We ran HSE on Pt replacing Si (Pt(Si)) in 4H-carborundum (4H polytype, charge +1, spin 1/2, on the hexagonal site of Si, about Cs symmetry, nucleus: C with 4 Si at 1.88 to 1.89 Å, 4.79 Å from the atom with the most spin) and found that its principal ¹³C hyperfine value (smallest in size) is 8.54 MHz, its principal ¹³C hyperfine value (middle in size) is 8.62 MHz, its principal ¹³C hyperfine value (largest in size) is 15.5 MHz and its core-polarization part of the isotropic ¹³C hyperfine coupling is -2.19 MHz.
We ran HSE on Al on C's site next to N on C's site in C (Fd-3m) (charge +1, spin 1/2, about Cs symmetry, nucleus: C with 4 C at 1.53 to 1.54 Å, 2.37 Å from the atom with the most spin, mean of 2 alike) (remark: probably depends on the cell's size) and found that its principal ¹³C hyperfine value (smallest in size) is 3.33 MHz, its principal ¹³C hyperfine value (middle in size) is 3.37 MHz, its principal ¹³C hyperfine value (largest in size) is 15.6 MHz and its core-polarization part of the isotropic ¹³C hyperfine coupling is -4.12 MHz.